Computed values

* anatase titanium dioxide in I4_1/amd, Cu_Ti center, charge -2, spin 1/2, about C2v symmetry, nucleus: Cu with 6 O at 1.95 to 2.32 Å, part of the defect and with the most spin: DD-PBE0 on HSE06 geometries N↑ − N↓ in the atom's Voronoi cell 0.738 electrons
* amorphous multicomponent oxide with In, Ga and Zn cations in a mole ratio of 2:1:1, H atom (of a hydroxyl; nearest O at 0.991 and 1.77 Å; its O has Zn at 1.92 Å (which has 4 O), In at 2.28 Å (6 O), In at 2.33 Å (5 O)) at interstitial H (charge -1; as a hydroxyl; nearest metals Zn at 2.4 Å, Zn at 2.5 Å, In at 2.6 Å, In at 2.8 Å and In at 3.0 Å): r²SCAN (remark: such values missed their lab check, which had only other elements; a learned potential made the glass; metals trap two of the electrons, and in HSE06 such forms are almost never as stable as charge +1) ²H NMR quadrupolar coupling parameter C_Q 0.215 MHz, electric-field-gradient (EFG) asymmetry η 0.04
* CH2C(O)O adsorbed on Co(0001): optB88-vdW//rev-vdW-DF2 (remark: the same calculation in rev-vdW-DF2 missed its lab check) formation energy w.r.t. CH4(g) + H2O(g) + H2(g) 2.27 eV
* SiO2 (amorphous, free surface OH: 1.4 nm⁻²), etch step (*O)3Si(OH) + HF(g) + HF(g) → (*O)2SiF(OH) + *OH + HF(g) (HF breaking the Si-O back bond, with a second HF as the proton's relay), at the Si that starts bonded to O at 1.62, O at 1.63, O at 1.65 and O at 1.66 Å, whose 1.66 Å bond breaks, 1.45 nm² cell: rev-vdW-DF2//r2SCAN+rVV10 (remark: not checked against measurements; a lower adsorbed state, with the proton already passed, may exist; one patch of a glass that a learned potential made; one site of one small amorphous model; the surface is metastable, as it has a lower form) total binding energy of the two coadsorbed reactants relative to the free molecules and surface (negative if bound) -1.22 eV
* InGaZnO4 (amorphous, quench rate = 270 K/ps), Ga atom (bonded to 4 O at 1.83 to 1.92 Å), defect-free, quenched sample 1: r2SCAN with semicore states (remark: such values missed their lab check; a learned potential made the glass) ⁷¹Ga quadrupolar coupling constant C_Q 11.9 MHz
* amorphous multicomponent oxide with In, Ga and Zn cations in a mole ratio of 4:2:3, Zn atom (bonded to 4 O; 3.95 Å from the defect) at interstitial H (charge -1; as H on metal; nearest metals In at 1.9 Å, In at 1.9 Å, Zn at 3.5 Å, Zn at 3.5 Å and In at 3.6 Å): r²SCAN (remark: not checked against measurements; a learned potential made the glass; usually not the lowest form at this charge; includes a lasting rearrangement of the glass; without the cell's charged background, about 0.2 eV higher per unit of positive charge; with the core hole its sign may differ) initial-state contribution to the Zn 1s binding energy shift from the average over Zn atoms in the defect-free film -0.06 eV, initial-state zinc 1s core-electron binding energy minus that of the same atom without the defect -0.01 eV
* gaseous InF3, name: indium trifluoride: ωB97X-D3(BJ) ZPE correction 0.141 eV
* SiHBr3(a) → SiBr3(a) + H(a) on the Si-terminated (112) face of the tetragonal polymorph of MoSi2: harmonic transition-state theory on r2SCAN+rVV10//rev-vdW-DF2 (remark: the same calculation in rev-vdW-DF2 missed its lab check on barriers) log10(kf/s⁻¹) at 200 °C 8.0, log10(kf/s⁻¹) at 300 °C 8.8, log10(kf/s⁻¹) at 400 °C 9.4, log10 kb (s⁻¹ per site, unit coverages) at 300 °C -3.8, log10 of the probability of reaction per surface impingement from the gas at 300 °C -3.8
* monoclinic HfO2 in P21/c, interstitial Rh, net spin 0 μB at charge +1 and 1 μB at charge 0: HISS (remark: one charge is never the lowest (negative U); a lower electronic state was found; such values missed their lab check) reorganisation energy λ for q = +1, starting at the q = 0 equilibrium geometry 1.78 eV, SHR in charge state +1, from the geometry of charge state 0 65, 1D effective phonon energy ħΩ, charge +1, +1/0 CCD 24 meV, reorganisation energy λ for q = 0, starting at the q = +1 equilibrium geometry 1.54 eV, SHR in charge state 0, from the geometry of charge state +1 60, 1D effective phonon energy ħΩ, charge 0, +1/0 CCD 22 meV
* amorphous porous organosilicate (SiCOH) with a 2:3 molar ratio of methyl groups to silicon (Si27C18O45H54 structural model), reaction Si-O + H2O → Si-OH + H-O of one molecule with one Si-O bond, at one 1.63 Å bond picked as typical, with the attacked Si bonded to 3 O and 1 C, and the leaving O to 2 Si at an angle of 134° to the bond, before the molecule comes: r2SCAN+rVV10 (remark: the glass is a bond-switching model) q_Bader(attacked Si) 3.15 e, net Bader charge on the departing O -1.64 e
* CsCl-type ScPd, (111) top surface, current along [10-1], single crystal with fully diffuse surfaces: r2SCAN + a Boltzmann size-effect model (remark: not checked against measurements; its bulk resistivity comes from a calculation that missed its lab check) resistivity at 295 K for a film thickness of 5 nm 19.9 μΩ-cm, resistivity at 295 K for a film thickness of 10 nm 14.9 μΩ-cm, resistivity at 295 K for a film thickness of 20 nm 12.4 μΩ-cm
* dissociation of adsorbed Al(CH3)2F into adsorbed Al(CH3)2 and F on the Al/Rh-terminated RhAl(110) surface: r2SCAN+rVV10//rev-vdW-DF2 (remark: this method puts whole depositions too far uphill) reaction energy for separately adsorbed reactants and products 0.89 eV
* YPtAl in Pnma, r2SCAN structure, axes b < a < c: PBEsol ballistic-limit conductance per cross-sectional area, current crossing the (001) plane 0.308 ×10¹⁵ S/m², ballistic-limit conductance per cross-sectional area, current crossing the (100) plane 0.410 ×10¹⁵ S/m², ballistic-limit conductance per cross-sectional area, current crossing the (010) plane 0.429 ×10¹⁵ S/m², ballistic-limit conductance per cross-sectional area, current crossing the (110) plane 0.439 ×10¹⁵ S/m², ballistic-limit conductance per cross-sectional area, current crossing the (101) plane 0.394 ×10¹⁵ S/m², ballistic-limit conductance per cross-sectional area, current crossing the (011) plane 0.406 ×10¹⁵ S/m²
* the reaction HCl* → Cl* + H* on Si-terminated TaSi2(10-12): RPBE//rev-vdW-DF2 (remark: not checked against measurements) reaction energy for separately adsorbed reactants and products -1.14 eV
* hydroxylated α-Al2O3(0001), with 15.3 bridging OH per nm², reaction O-H* + MoOCl4 → O-MoOCl3* + HCl (first ligand exchange), 1.37 nm² cell: r2SCAN+rVV10 zero-point correction to the activation barrier (from an intermediate) -0.09 eV, difference in zero-point energy between the transition state and the separated reactants -0.14 eV, ZPE correction to the adsorption energy of the unreacted adsorbed state -0.02 eV, ZPE correction to the reaction energy, separated reactants → separated products -0.15 eV
* bare Ru(0001), surface Ru atom (bonded to 9 Ru, and to 2 C and Ru of the adsorbate; 0.1 Å above the adsorbate-free surface's top heavy atom) beside intact adsorbed (benzene)(1,3-cyclohexadiene)ruthenium, coverage 0.99 per nm²: RPBE ΔSCF on r2SCAN+rVV10 geometries (remark: its lab check passed, but had no case like this; partly dissociated, with a bond stretched by over 18%; at best metastable, as a reacted form is lower) ruthenium 3d5/2 electron binding energy below the Fermi level after calibration against a single experimental peak 279.76 eV, Ru 3d5/2 binding energy shift relative to the substrate peak -0.23 eV
* substitutional Sn at the B site with an adjacent H adatom in a freestanding h-BN monolayer: HSE06 (remark: the conduction band edge is a weakly bound state; such values missed their lab check) (+1/0) defect level below the bottom of the conduction band 6.19 eV, (0/-1) defect level below the bottom of the conduction band 0.77 eV
* Si(110) surface with all other sites capped by H, band of the bend of SiH bonded to three Si (4 modes per cell) at the reacting site before the step SiH3Cl(g) → SiH3* + Cl* (at two bonded surface atoms (bare Si and bare Si)), 1.3 nm² cell: rev-vdW-DF2 (remark: not checked against measurements) infrared intensity per cell for polarization perpendicular to the surface 2.2 km/mol
* gold in Fm-3m, Ag_Au center: PBEsol (remark: this method missed its lab check) formation energy change ΔE_form for a -1.5% hydrostatic change in cell volume -9 meV, formation energy change ΔE_form for a +1.5% hydrostatic change in cell volume 7 meV, strain-induced change in formation energy, (111) biaxial strain of -2% -4 meV, strain-induced change in formation energy, (111) biaxial strain of +2% 10 meV, formation energy relative to the unstrained crystal at -1% strain under [100] uniaxial stress 0 meV, formation energy relative to the unstrained crystal at +1% strain under [100] uniaxial stress 0 meV
* solid C8H18Br4Si2 (SMILES CC(C)(C)[Si](Br)(Br)[Si](Br)(Br)C(C)(C)C), molecular crystal, space group P-1, 1 formula unit per primitive cell: rev-vdW-DF2 (remark: this method missed its lab check on differences between like compounds) ΔE_ZPE (gas minus crystal) -1.0 kJ mol⁻¹
* c-indium oxide, Cu_In center, charge 0, spin 1, on the In site with 6 O at a mean 2.18 Å, about S6 symmetry, nucleus: In with 6 O at 2.13 to 2.24 Å, 3.81 Å from the atom with the most spin, mean of 6 alike: PBEsol on HSE06 geometries N↑ − N↓ in the atom's Voronoi cell 0.003 electrons
* MoO2Br2 on Br-precovered Mo(110) (5.3 Br/nm²), 1.12 nm² cell: rev-vdW-DF2 (remark: this method missed its lab check on clean surfaces; the layer rearranges into a higher form than its reference, and a lower one may exist; it may split as it lands) change in E_ads with respect to the pristine surface (positive = less strongly bound) 1.85 eV
* interstitial H2 molecule in a-InZnO with In:Zn = 1:1, mean over sites beside voids: HSE06 + transition-state theory with r2SCAN prefactors (remark: a learned potential made the glass; not checked against measurements) common logarithm of the H2 → M–H + hydroxyl hop rate per second over the lowest barrier, q = 0, 100 °C 7.4, common logarithm of the H2 → M–H + hydroxyl hop rate per second over the lowest barrier, q = 0, 250 °C 8.7, common logarithm of the H2 → M–H + hydroxyl hop rate per second over the lowest barrier, q = 0, 400 °C 9.4
* platinum in Fm-3m, Bi_Pt at the (111) CTB: r²SCAN Bader charge on Bi at the site closest to the fault plane 1.05 e, dNN(Bi), site closest to fault plane 2.838 Å, net atomic charge of Bi from Bader analysis, far from the fault 1.07 e, distance between Bi and its closest neighboring atom, far from the fault 2.827 Å, V_rel (far from the fault) 8.3 Å³